Computed values

an O vacancy in amorphous In-Ga-Zn oxide (In:Ga:Zn = 3:1:2), 168-atom sample no. 5; HISS + transition-state theory with r2SCAN prefactors (remark: a learned potential made the glass; not checked against measurements; the highest saddle's energy is only estimated); trap-limited defect diffusivity at 100 °C as log10(D in cm²/s), EF at the CBM, trapping in charge state 0: -18.3; trap-limited defect diffusivity at 200 °C as log10(D in cm²/s), EF at the CBM, trapping in charge state 0: -14.7; trap-limited defect diffusivity at 300 °C as log10(D in cm²/s), EF at the CBM, trapping in charge state 0: -12.4; trap-limited defect diffusivity at 400 °C as log10(D in cm²/s), EF at the CBM, trapping in charge state 0: -10.7
one Zr atom on free-standing graphene with a divacancy whose 4 rim atoms each carry one H; rev-vdW-DF2 on r2SCAN+rVV10 geometries (remark: not checked against measurements; leaving the opening costs more; a lower state that displaces an atom of the sheet isn't counted); energy barrier for passing through the monolayer from its lowest-energy site: 1.47 eV
aqueous oxidation of the Si-Si bond of Si(OSiH3)(SiH3)2-SiH3 (a cluster model of silicon under its native oxide) by H2O2, multistep oxidation in 1 M etchant with 3 extra explicit solvent waters; ωB97M-V/SMD//B3LYP-D4 (remark: this method missed its lab check); ΔE‡_elec(gas) contribution to ΔG‡ (25 °C): 56.3 kJ/mol; continuum solvation correction ΔΔG_solv to the free-energy barrier at 25 °C: -5.6 kJ/mol; ZPE part of the Gibbs barrier (25 °C): 0.7 kJ/mol; thermal enthalpy component of the free energy barrier at 25 °C: -4.1 kJ/mol; entropic contribution (−TΔS‡) to the Gibbs free energy of activation at 25 °C: 62.7 kJ/mol
the second transition state in the aqueous cleavage of the Si-N bond of Si(NH2)3-NHBH2 (a cluster model of SiBN) by F⁻, 3 further explicit waters, etchant at 1 mol/L, associative path; at this point: Si-N breaks and H transfer; B3LYP-D4/C-PCM; distance between the central Si and the leaving N: 2.158 Å; imaginary frequency magnitude: 678 cm-1
H interstitial near the amorphous Al2O3/amorphous SiO2 interface, on the a-SiO2 side, 3.5 Å from interface 2, bonds: 1 O at charge +1, 2 Al at charge -1; HISS (remark: one site in one model; shallow levels aren't counted; its depth differs with its charge); lowest-formation-energy charge state with the Fermi level at the valence band edge of amorphous Al2O3: 1 e; stable defect charge for the Fermi level at the bottom of the conduction band of amorphous Al2O3: -1 e
Si(100)-(2×1), with one Cl on each dimer atom, one impact of a neutral 15 eV Ar atom, incident along the normal, aimed at a point 0.1 Å from the highest Si atom, on a line that passes 0.75 Å from Cl 1.9 Å above the top and 0.10 Å from Si at the top, slab at 0 K, at the moment of the greatest force on the projectile; RPBE on r2SCAN geometries (remark: not checked against measurements; one trajectory, not a mean); potential energy U, with U = 0 for the slab at rest and the projectile infinitely far away: 7.09 eV
solid In(C12H22N3)(Me)2 (C12H22N3 has SMILES CN(C)Cc1ccc(CNC(C)(C)C)[n-]1), molecular crystal, space group P21/c, Z = 4 in the primitive cell, hypothetical structure based on the Al analogue; r2SCAN-D4//rev-vdW-DF2 (remark: the same calculation in rev-vdW-DF2 missed its lab check on differences between like compounds; the real compound may be bridged, and far less volatile); ΔE_sub (static, no vibrations): 115.3 kJ/mol; estimated sublimation enthalpy ΔH_sub at 298 K (static ΔE_sub − 2RT): 110.3 kJ/mol; D4 contribution to ΔE_sub (static): 70.4 kJ/mol
single Mg atom on freestanding pristine monolayer 1H-MoTe2, at the first-order saddle point of the penetration path; r2SCAN+rVV10; normal distance to the central plane of the 2D layer: 2.44 Å; Bader charge of Mg: 1.55 e; Hirshfeld magnetic moment of Mg: 0.04 μB; net magnetic moment (spin): 0 μB; minimum Mg–Te separation: 2.56 Å; minimum Mg–Mo separation: 2.94 Å
clean (111) surface of copper, 1,3-diisopropylimidazol-2-ylidene adsorbed, 1.48 nm² supercell; r2SCAN+rVV10; shortest distance from the molecule's C to the surface's Cu: 2.00 Å; net Bader charge of the adsorbed molecule: 0.12 e
chromium–strontium neutral-atom pair in isolation, lowest state found, E(AB) − E(A) − E(B); scalar-relativistic Hartree-Fock (remark: not checked against measurements); pair interaction energy at an interatomic distance of 1.2 Å: 56.86 eV; pair interaction energy at an interatomic distance of 1.3 Å: 39.36 eV; pair interaction energy at an interatomic distance of 1.4 Å: 27.82 eV; pair interaction energy at an interatomic distance of 1.5 Å: 20.11 eV; pair interaction energy at an interatomic distance of 1.6 Å: 14.61 eV; pair interaction energy at an interatomic distance of 1.8 Å: 8.123 eV
β-Si3N4(0001) with 6.0 NH2 and 6.0 NH per nm², band of the antisymmetric Si-N stretch of NH bonded to two Si (one mode per cell) at the reacting site before the step N-H* + Hf(NMe2)4 → N-Hf(NMe2)3* + HNMe2, 1.5 nm² cell; PBEsol (remark: not checked against measurements; less sure, as it couples to atoms that were held); infrared intensity per cell for polarization perpendicular to the surface: 2.0 km/mol
4H-SiC (P63mc), vacancy of C next to a vacancy of C, 4H polytype, charge -1, spin 1/2, on the quasi-cubic site of C and the quasi-cubic site of C, about C1 symmetry, nucleus: C with 4 Si at 1.88 Å, 1.88 Å from the atom with the most spin; HSE06; smallest-magnitude principal value of the ¹³C hyperfine tensor: 15.7 MHz; middle principal component of the carbon-13 HFC tensor (ordered by magnitude): 16.0 MHz; A(¹³C) principal value (largest in magnitude): 25.1 MHz; core spin-polarisation contribution to the ¹³C Fermi contact term: -2.33 MHz
methyl-functionalized amorphous SiO2 (model of SiOCH) with 2.8 Si-CH3/nm² and 1.4 OH/nm², reaction WF6 → WF5* + F* (opening one of the surface's Si-O bonds), 1.45 nm² supercell; ωB97M-V//r2SCAN+rVV10 (remark: not checked against measurements; one patch of a glass that a learned potential made; the slab may have a lower form); final-state energy with products adsorbed, relative to reactants at infinite separation: 0.12 eV
Pt in place of one Ru atom 4.2 Å below the Ru(0001) surface; RPBE on rescaled rev-vdW-DF2 geometries (remark: the same calculation in rev-vdW-DF2 missed its lab check on pure metals); energy to replace one ruthenium atom with platinum using the elemental solids as reservoirs: -0.06 eV
zinc(II) oxide (ZnO), point defect Se_O, charge +1, spin 1/2, about C1 symmetry, nucleus: O with 4 Zn at 1.92 to 2.00 Å, 3.25 Å from the atom with the most spin; HSE06; principal component of A(¹⁷O) with the smallest absolute value: 0.16 MHz; intermediate-magnitude principal value of the ¹⁷O hyperfine tensor: 0.26 MHz; ¹⁷O principal hyperfine coupling constant (largest in magnitude): -26.9 MHz; core-polarisation term of the isotropic ¹⁷O HFCC: 7.74 MHz
gas-phase ion-pair formation e⁻ + nBu → nPr⁺ (rearranged) + CH2⁻ + e⁻, parent molecule: butyl radical; B2GP-PLYP-D3(BJ)//ωB97X-D3(BJ) (remark: not checked against measurements); thermochemical threshold at 0 K: 10.75 eV
gaseous RuCpCl⁻, doublet, anion of: chloro(cyclopentadienyl)ruthenium; ωB97X-D3(BJ) (remark: a ground state's spin is unsure); min. Ru-C distance (centre to ligand): 2.112 Å; longest centre–ligand distance r_max(Ru–C): 2.220 Å; Ru–Cl separation: 2.367 Å; ∠Cl–Ru–Cp: 166 °
substrate-free Hf0.5Zr0.5O2 film 5 cation layers thick, cut parallel to the (111) plane of the monoclinic P21/c crystal, interleaved Hf and Zr planes, top and bottom surfaces each with 4 HF adsorbed per 49 Å² cell; r2SCAN+rVV10 (remark: not checked against measurements; sensitive to the arrangement of H); mean nearest-neighbor cation–anion distance in cation layer 1 from the face with higher E_vac: 2.105 Å; mean nearest-neighbor cation–anion distance in cation layer 2 from the face with higher E_vac: 2.133 Å; mean nearest-neighbor cation–anion distance in cation layer 3 from the face with higher E_vac: 2.134 Å; mean nearest-neighbor cation–anion distance in cation layer 4 from the face with higher E_vac: 2.133 Å; mean nearest-neighbor cation–anion distance in cation layer 5 from the face with higher E_vac: 2.105 Å
substoichiometric polar Pca2_1 ZrO2 with uncompensated oxygen vacancies occupying 1.56% of the O sublattice, Zr32O63 supercell, zero stress; HSE06 (remark: not checked against measurements); unit-cell parameter a: 5.266 Å; cell parameter b: 5.058 Å; c-axis length: 5.076 Å
Nb located at the Σ7 (321)[-111] symmetrical tilt grain boundary in body-centred cubic Mo, one solute per 0.93 nm² of boundary area; r2SCAN (remark: only its sign was checked against measurements); solute-induced change in the work of separation per solute atom in the Rice-Wang model, lowest-energy site on either fracture surface (negative = embrittling): 0.13 eV; ΔW_sep (solute at its lowest-energy fracture-surface site): 0.02 J/m2
amorphous Ta2O5 surface with an OH density of 4.7 nm⁻², reaction [C4H9O3P]H* + MoCl5 → [C4H9O3P]MoCl4* + HCl at a full inhibitor layer of butylphosphonic acid (bound by BuPO3H2 + OH* → PC4H10O3* + H2O; 4.7 per nm²), less one molecule per cell,, 1.27 nm² supercell; rev-vdW-DF2//r2SCAN+rVV10 (remark: not checked against measurements; a chelated product may be lower; one patch of a glass that a learned potential made; the reference layer relaxed to a lower form; the separated products may be too high; the slab has a lower form); ΔEr for non-interacting reactants going to non-interacting products: -0.08 eV
the reaction MoCl4* + H* → MoCl3* + HCl* on Si-terminated tetragonal MoSi2(112); r2SCAN+rVV10//rev-vdW-DF2 (remark: this method puts whole depositions too far uphill); reaction energy E_rxn, non-interacting separate adsorbates: -0.23 eV
(001)Si/Si4O5N2 structure, Si atom (bonded to 3 O at 1.64 to 1.68 Å and 1 Si at 2.56 Å; 1.3 Å from the defect's centre; 3.8 Å into the amorphous Si4O5N2 from the interface) at an O vacancy (charge 0; 2.7 Å into the amorphous Si4O5N2 from the interface) in a stack; r2SCAN ΔSCF on HSE06 geometries (remark: atoms' shifts narrowly missed their lab check; one small model of the interface; the frozen core made Si's shifts 12% too large in test molecules; includes this model's interface dipole); binding-energy shift of the Si 2p photoemission line from its mean position in the defect-free Si interior: 3.42 eV
the gas-phase protolysis Si(CH3)3(N(CH3)2) + N2H4 → Si(CH3)3(NHNH2) + HN(CH3)2; ωB97M-V//ωB97X-D3(BJ); Eckart tunneling coefficient of the highest-lying transition state at 100 °C: 2.2; Eckart tunneling coefficient of the highest-lying transition state at 200 °C: 1.6; Eckart tunneling coefficient of the highest-lying transition state at 300 °C: 1.4; Eckart tunneling coefficient of the highest-lying transition state at 400 °C: 1.3
aqueous [In(C5H7O2)(OH)(H2O)3]⁺, octahedral, singlet, ligand bound by 2 carbonyl O; ligand, in any protonation state: acetylacetonate; B3LYP-D4/C-PCM with no outer waters; harmonic frequency of the highest-energy normal mode: 3811 cm-1
gaseous AlMe2Et, name: ethyldimethylaluminium; CCSD(T)//ωB97X-D3(BJ) (remark: not checked against measurements; the ion is at best metastable); adiabatic electron affinity: 0.00 eV; vertical electron detachment energy of the anion: 0.70 eV
bare C54-TiSi2(001), reaction Si(nPr)(OMe)3 → Si(nPr)(OMe)2* + OMe* (Si(nPr)(OMe)3 = trimethoxy(propyl)silane), 1.57 nm² cell, gas at 10 Pa; transition-state theory on optB88-vdW//r2SCAN+rVV10 (remark: r2SCAN+rVV10 missed its lab check on sticking probabilities; a lower, reacted state exists; includes a rearrangement of the surface; the slab has a lower form); Arrhenius activation energy referenced to the adsorbed state at 250 °C: 0.10 eV; log10(k/s⁻¹) from the adsorbed state at 250 °C: 10.9; log10 of the forward turnover frequency in s⁻¹ at 250 °C, neglecting the reverse reaction: 4.3
LuAg4 (I4/m), structure optimized with r2SCAN; r2SCAN + spin-orbit coupling; specific Sharvin conductance, (001) plane: 0.469 ×10¹⁵ S/m²; specific Sharvin conductance, (100) plane: 0.442 ×10¹⁵ S/m²; specific Sharvin conductance, (110) plane: 0.461 ×10¹⁵ S/m²; specific Sharvin conductance, (101) plane: 0.493 ×10¹⁵ S/m²; specific Sharvin conductance, (111) plane: 0.503 ×10¹⁵ S/m²
rutile titania (P42/mnm), point defect Cu_Ti, charge -1, spin 1, about D2h symmetry, nucleus: Cu with 6 O at 1.99 Å, part of the defect and with the most spin; DD-PBE0 on HSE06 geometries; net spin within the atom's Voronoi cell: 1.017 electrons
amorphous In-Zn oxide (In:Zn = 5:1), H atom (neighbours In at 1.87 Å (which has 4 O), In at 2.11 Å (5 O), In at 2.19 Å (5 O); nearest O at 2.54 and 2.57 Å) at an O vacancy holding two H (charge +1; as two H on metals; the missing O was bonded to 3 In; nearest metals In at 2.1 Å, In at 2.1 Å, In at 2.2 Å, Zn at 3.3 Å and Zn at 3.4 Å); LAK on r2SCAN geometries (remark: a learned potential made the glass; the structure isn't a minimum in HSE06; this form is never the stable one in HSE06); ¹H isotropic hyperfine coupling constant: 6.2 MHz; A_min(¹H) (hyperfine principal value of smallest magnitude): 4.0 MHz; ¹H HFCC (intermediate-magnitude principal component): 5.1 MHz; largest-magnitude eigenvalue of the ¹H hyperfine matrix: 9.6 MHz
diffusion of the interstitial C in bulk CsCl-type RhAl; RPBE (remark: not checked against measurements); activation barrier for migration: 0.47 eV
PtSe2-on-GaSe bilayer (parallel, AbbA BcA → AbbA CaB sliding), sites labeled bottom to top, uppercase for anions and lowercase for cations, strained to the same lattice parameter; r2SCAN+rVV10 (remark: not checked against measurements; the shear stress is rough); peak interlayer shear stress (out of AbbA CaB stacking): 342 MPa